| formula | symmetry | system | method | formation energy per atom [eV/atom] | measured |
|---|---|---|---|---|---|
| InCuPt2 | P4/mmm, no. 123 | - | DFT-r2SCAN | -0.43 | - |
| HfZrAs | Pnnm | - | DFT-r2SCAN | -1.00 | - |
| In31FeTe16S32 | Cm, no. 8 | - | r2SCAN+rVV10 | -0.60 | - |
| Bi8ScIn7O24 | P1 | - | r2SCANh | -1.64 | - |
| TiMg6O8 | Fm-3m, no. 225 | - | r2SCANh | -3.05 | - |
| Ta11CaSi24 | C2, no. 5 | - | DFT-r2SCAN | -0.38 | - |
| IrMg2Gd | Cmcm, no. 63 | - | r2SCAN+rVV10 | -0.45 | - |
| NiTm6Te2 | P-62m, no. 189 | - | DFT-r2SCAN | -0.78 | - |
| In2TlI3 | P2_1/m, no. 11 | - | r2SCAN+rVV10 | -0.59 | - |
| antifluorite Li2Te | - | no spin | r2SCAN+rVV10 | -1.18 | Li2Te (Fm-3m): formation enthalpy = -355.64 kJ/mol, or -1.2287 eV/atom (298.15 K) |
| CrB-type ZrSi | - | - | DFT-r2SCAN | -0.98 | ZrSi (orthorhombic): formation enthalpy = -35.4 kcal/mol |
| Y4Se7 | P-42m, no. 111 | - | optB86b-vdW | -1.78 | - |
| W8Ba7NaO32 | I-4, no. 82 | - | B3LYP | -2.77 | - |
| CuGaGeTe4 | I-4 | - | r2SCAN+rVV10 | -0.21 | - |
| Heusler PbPd2Y | Fm-3m, no. 225 | - | DFT-r2SCAN | -0.74 | - |
| C54 TiGe2 | - | - | DFT-PBEsol | -0.52 | - |
| Mo7W24Sc | Fm-3m, no. 225 | - | DFT-r2SCAN | 0.01 | - |
| Ag7Ga5 | C2/m | - | DFT-PBEsol | -0.04 | - |
| K2ZrB2O6 | R-3m, no. 166 | - | DFT-r2SCAN | -2.85 | - |
| Pd4SrSb2 | P4_2/mnm, no. 136 | - | DFT-r2SCAN | -0.67 | - |
| Cu2OsSc8 | C2/m, no. 12 | - | DFT-r2SCAN | -0.26 | - |
| PdCa7Sr24O32 | R3m, no. 160 | - | PBE0 | -2.72 | - |
| CrMgLa2O6 | P-1, no. 2 | - | DFT-r2SCAN | -3.21 | - |
| Cu3BaSb2 | C2/m, no. 12 | - | r2SCAN+rVV10 | -0.42 | - |
| WTa15Zn8N32 | Cm, no. 8 | - | DFT-r2SCAN | -0.96 | - |
| AgRb2PS4 | P-1, no. 2 | - | DFT-r2SCAN | -0.90 | - |
| TaTiSi | Fddd, no. 70 | - | DFT-r2SCAN | -0.68 | - |
| Rh2LaSb2 | P4/nmm, no. 129 | - | DFT-r2SCAN | -0.94 | - |
| PdGeSb | P21/c | - | DFT-r2SCAN | -0.28 | - |
| Pt2AlTe6 | P-31m | - | r2SCAN+D4 | -0.40 | - |
| TiCoBi | F-43m | - | r2SCAN+rVV10 | -0.28 | - |
| Mn2BaO4 | P2_1/m, no. 11 | - | DFT-r2SCAN | -2.41 | - |